Simulation summary

According to DFT (PBEsol), Cr2CdC (space group R3m) (on the lattice of Cr2AlC) has a density of states within about 0.2 eV of the Fermi level of 0.968 states/eV per atom, a mean Fermi velocity of 2.229 10⁵ m/s, a shear modulus (Hill average) of 141.8 GPa, a Young's modulus (Hill average) of 365.1 GPa, an elastic constant C11 of 472.9 GPa and an elastic constant C12 of 164.3 GPa.
According to HSE06 hybrid DFT, orthorhombic CrB (shear strain of +3% between the [001] and [010] directions) has a density of states within about 0.2 eV of the Fermi level of 0.414 states/eV per atom, a mean Fermi velocity of 4.922 10⁵ m/s, an energy relative to the unstrained cell of 5.461 meV/atom and a shear stress of 7.347 GPa.
At the AM05 level, rhombohedral AlIn<sub>2</sub>VO<sub>6</sub> (space group R3, #146) shows a density of states within about 0.2 eV of the Fermi level of 0.576 states/eV per atom, a spin polarisation near the Fermi level of 99.10 % and a largest spin moment on one atom of 1.789 μB.
According to PBEsol+SOC, tetragonal Co<sub>2</sub>ZrY (space group P4/mmm, #123) has a density of states within about 0.2 eV of the Fermi level of 0.773 states/eV per atom, a largest spin moment on one atom of 0.575 μB and a largest orbital moment on one atom, in size of 0.035 μB.
According to HSE06 hybrid DFT, trigonal Hf<sub>2</sub>RbCl<sub>6</sub> (space group P-31m, #162) has a density of states within about 0.2 eV of the Fermi level of 0.733 states/eV per atom.
At the DFT (PBEsol) level, cubic In<sub>2</sub>Lu<sub>6</sub>N (space group Fm-3m, #225) shows a density of states within about 0.2 eV of the Fermi level of 0.842 states/eV per atom, a shear modulus (Hill average) of 47.40 GPa, a Young's modulus (Hill average) of 117.0 GPa, an elastic constant C11 of 125.5 GPa, an elastic constant C12 of 47.48 GPa and an elastic constant C44 of 53.98 GPa.
According to r2SCAN meta-GGA, HfNb2P (space group Cmcm) has a density of states within about 0.2 eV of the Fermi level of 0.401 states/eV per atom.
At the HSE06 hybrid DFT level, SnCd2STe2 (space group P-3m1) shows a density of states within about 0.2 eV of the Fermi level of 0.113 states/eV per atom.
At the HSEsol level, orthorhombic Ga<sub>5</sub>Cd<sub>3</sub>Mg (space group Fmm2, #42) (shear strain of +2.4% between the [100] and [001] directions) shows a density of states within about 0.2 eV of the Fermi level of 0.321 states/eV per atom.
According to AM05, orthorhombic VTi<sub>3</sub>C<sub>4</sub> (space group Cmmm, #65) has a density of states within about 0.2 eV of the Fermi level of 0.328 states/eV per atom.
At the MS2 level, TiNb3CN3 (space group P3m1) (-3.6% uniaxial strain along [11-20]) shows a density of states within about 0.2 eV of the Fermi level of 0.384 states/eV per atom.
According to N12, tetragonal Ni<sub>4</sub>VHf<sub>3</sub> (space group P4/mmm, #123) has a density of states within about 0.2 eV of the Fermi level of 1.111 states/eV per atom, a spin polarisation near the Fermi level of 3.48 %, a largest spin moment on one atom of 0.969 μB, a magnetocrystalline anisotropy per volume (positive for an easy axis) of 0.164 MJ/m³ and an orbital moment of the most magnetic element of 0.008 μB.
At the DFT (PBEsol) level, rhombohedral Ti<sub>2</sub>W<sub>3</sub>Ta<sub>2</sub> (space group R-3m, #166) shows a density of states within about 0.2 eV of the Fermi level of 1.192 states/eV per atom.
According to DFT-LDA, SrRuCuZn (space group R3m) has a density of states within about 0.2 eV of the Fermi level of 0.502 states/eV per atom.
At the r2SCAN+rVV10 level, orthorhombic Sn<sub>4</sub>PdPtBa<sub>2</sub> (space group Amm2, #38) shows a density of states within about 0.2 eV of the Fermi level of 0.354 states/eV per atom.
At the HSE06 hybrid DFT level, WMo2Ni (space group R-3m) (on the lattice of NbMo2Ni) shows a density of states within about 0.2 eV of the Fermi level of 0.673 states/eV per atom and a mean Fermi velocity of 5.335 10⁵ m/s.
According to HSEsol, rhombohedral SnZnRh<sub>4</sub>Sc<sub>2</sub> (space group R-3m, #166) has a density of states within about 0.2 eV of the Fermi level of 0.113 states/eV per atom.
At the r2SCAN meta-GGA level, monoclinic Ru<sub>2</sub>CaS<sub>5</sub>O (space group Cm, #8) (-2% strain applied along the [100] axis) shows a density of states within about 0.2 eV of the Fermi level of 0.377 states/eV per atom, an energy relative to the unstrained cell of 2.506 meV/atom and a uniaxial stress, positive in tension of -2.325 GPa.
At the DFT (PBEsol) level, hexagonal NiPdFe (space group P-6m2, #187) shows a density of states within about 0.2 eV of the Fermi level of 0.807 states/eV per atom, a mean Fermi velocity of 3.329 10⁵ m/s, a spin polarisation near the Fermi level of -65.29 %, a shear modulus (Hill average) of 81.44 GPa, a Young's modulus (Hill average) of 215.4 GPa and a largest spin moment on one atom of 2.859 μB.
At the DFT (PBEsol) level, tetragonal Al<sub>5</sub>FeHf (space group P4/mmm, #123) (remark: doubtful: the average over energy may be far from the value at the Fermi level itself, and can even change the other way) shows a density of states within about 0.2 eV of the Fermi level of 0.393 states/eV per atom.
At the r2SCAN meta-GGA level, Ti2Ni4AlGa (space group P4/mmm) shows a density of states within about 0.2 eV of the Fermi level of 0.860 states/eV per atom.
According to rSCAN, TiS2 (space group P63/mmc) has a density of states within about 0.2 eV of the Fermi level of 0.244 states/eV per atom.
According to DFT-LDA, tetragonal TaRuPb<sub>2</sub>O<sub>6</sub> (space group P4/mmm, #123) (under 5 GPa pressure) (remark: doubtful: the smearing may have much effect on the result) has a density of states within about 0.2 eV of the Fermi level of 0.450 states/eV per atom and a largest spin moment on one atom of 0.001 μB.
At the HSE06 hybrid DFT level, hexagonal Mg<sub>5</sub>Na (space group P6/mmm, #191) (constrained to the SrMg<sub>5</sub> lattice) shows a density of states within about 0.2 eV of the Fermi level of 0.404 states/eV per atom, a shear modulus (Hill average) of 18.22 GPa, a Young's modulus (Hill average) of 43.05 GPa, an elastic constant C11 of 38.85 GPa, an elastic constant C12 of 9.65 GPa and an elastic constant C13 of 11.73 GPa.
At the r2SCAN+D3(BJ) level, rhombohedral TiSe<sub>2</sub> (space group R-3m, #166) (ε<sub>biax</sub> = +0.8% in the (0001) plane) (remark: doubtful: the average over energy may be far from the value at the Fermi level itself, and can even change the other way) shows a density of states within about 0.2 eV of the Fermi level of 0.197 states/eV per atom.
According to PBEsol+SOC, Cr2PdTe6 (space group P-31m) has a density of states within about 0.2 eV of the Fermi level of 0.442 states/eV per atom, a largest spin moment on one atom of 2.663 μB and a largest orbital moment on one atom, in size of 0.012 μB.
At the PBEsol+SOC level, hexagonal Ga<sub>6</sub>Al<sub>2</sub>Lu (space group P6/mmm, #191) (remark: doubtful: the k-mesh, or the interpolation on it, may be too coarse) shows a density of states within about 0.2 eV of the Fermi level of 0.379 states/eV per atom.
According to DFT (PBEsol), rhombohedral Fe<sub>3</sub>Ge<sub>2</sub> (space group R-3m, #166) (120° magnetically ordered state) has a density of states within about 0.2 eV of the Fermi level of 1.336 states/eV per atom, a largest spin moment on one atom of 1.260 μB and an energy relative to the parallel start of 189.8 meV per Fe atom.
At the HSE06 hybrid DFT level, tetragonal Zn<sub>2</sub>Pt<sub>2</sub>Co<sub>2</sub>ZrHf (space group P-4m2, #115) shows a density of states within about 0.2 eV of the Fermi level of 0.253 states/eV per atom, a spin polarisation near the Fermi level of 85.24 % and a largest spin moment on one atom of 1.649 μB.
According to DFT-LDA, rhombohedral NiFeCo<sub>2</sub>S<sub>6</sub> (space group R3, #146) (uniaxial strain ∥ [0001]: +1.5%, transverse dimensions constant) has a density of states within about 0.2 eV of the Fermi level of 0.459 states/eV per atom.
At the BLYP level, rhombohedral TiSrSb<sub>2</sub> (space group R-3m, #166) shows a density of states within about 0.2 eV of the Fermi level of 0.369 states/eV per atom and a mean Fermi velocity of 3.570 10⁵ m/s.
According to DFT (PBEsol), In3Ag2Co2Sb3 (space group P3m1) has a density of states within about 0.2 eV of the Fermi level of 0.539 states/eV per atom.